Computed values

Calculations on KBiSTe [R3m] with SG4 yield a m_e* of 0.16 m_0.
With PBEsol, we obtain for SrTaF7 [P21/m] a calculated lowest direct band-gap energy E_dir of 5.776 eV.
Calculations on the neutral zinc vacancy (V_Zn) (site 2 of 8) in rhombohedral ordered ZnSe₀.₅Te₀.₅ [R3m, No. 160] (48-atom supercell) with HSE06 (remark: doubtful: the k-mesh, or the interpolation on it, may be too coarse) yield a calculated width of the largest electronic gap close to E_F of 1.423 eV. When undoped ZnSe0.5Te0.5 (alloy, F-43m) is measured, the band gap is 2.3 eV.
With r2SCAN, we obtain for the neutral gallium vacancy (V_Ga) (site 3 of 3) in rhombohedral Ga₇Te₁₀ [R32, No. 155] (34-atom supercell) an average outward movement of the atoms coordinating the defect site of -0.114 angstrom and a max. displacement of host atoms of 1.258 angstrom.
Calculations on a (112̄0)-oriented surface of trigonal BaBi₂O₆ [P3̄1m, No. 162] (11.2 Å thick layer) with HSE06 yield a γ_surf of 0.86 J m-2.
Calculations on RhPt2CuNi4 [I4/mmm] with HISS yield a magnetic moment per atom of 0.59 μB per atom.
With HSE06, we obtain for a nitrogen-for-oxygen substitution (N_O) (site 2 of 2) in tetragonal Cs₄O₅At [I4, No. 79] (site fraction 1/15) a D(E) averaged from about 0.4 eV below to about 0.4 eV above E_F of 0.183 states/eV per atom.
With r2SCAN+D3(BJ)-ATM, we obtain for a (100)-oriented surface of tetragonal AlB₂N₂P [I4̄m2, No. 119] (7.4 Å thick layer) a valence band maximum below the vacuum level of 4.40 eV.
With PBEsol, we obtain for a gallium-for-silicon substitution (Ga_Si) (next to 2 Si) in orthorhombic Y₃Si₄ [Cmcm, No. 63] (site fraction 1/16) a lattice constant a of 3.934 angstrom, a b-axis length of 10.46 angstrom, a c of 13.56 angstrom, an average of the 2 shortest interatomic distances from the doping site of 2.477 angstrom and a ΔV_atom/V_atom of 0.488 %.
Calculations on a (112̄0)-oriented surface of rhombohedral ZrNb₃C₃ [R3m, No. 160] (4.7 Å thick layer) with PBEsol yield a D(E) averaged from about 0.2 eV below to about 0.2 eV above E_F of 0.671 states/eV per atom.
Calculations on a (101̄0)-oriented surface of hexagonal Sc₃RuRh₂Ga₃ [P6̄2m, No. 189] (12.6 Å thick layer) with HSE06 yield a WF of 3.85 eV.
With PET-OMat-S (machine-learned potential), we obtain for a silver-for-copper substitution (Ag_Cu) (4-fold site) in orthorhombic Ca₂MgCu₃As₄ [C222, No. 21] (site fraction 1/9) an energy of substitution of -0.07 eV.
With HSE06, we obtain for triclinic ZnIn₃AsTe₄ [P1, No. 1] a calculated width of the largest electronic gap close to E_F of 1.490 eV and a calculated energy separation between the highest filled and lowest empty states of 1.490 eV.
With BEEF-vdW, we obtain for a neutral indium-on-gold antisite (In_Au) (site 2 of 3) in monoclinic Au₅In [P2/m, No. 10] (36-atom supercell) a D(E) averaged from about 0.4 eV below to about 0.4 eV above E_F of 0.290 states/eV per atom.
Calculations on a platinum-for-ruthenium substitution (Pt_Ru) in cubic YRuIn₃ [Pm3̄m, No. 221] (site fraction 1/6) with r2SCAN (remark: doubtful) yield an energy of substitution of -1.12 eV.
Calculations on the (100) surface of Y3CuO [Cmcm] (5.3 Å film) with BEEF-vdW (remark: doubtful: it includes the strain energy of another functional's geometry) yield a γ_surf of 1.21 J m-2.